Within DFT-r2SCAN, an O vacancy with added N near the interface of SiO2 on Si3N4 (0.2 Å into the a-Si3N4 from interface 1) (remark: one site in one model; the glass itself may hold the carrier; the same calculation in HSE06 missed its lab check) is found to have a defect level (0/-1) above E_V of a-Si3N4 of 0.76 eV.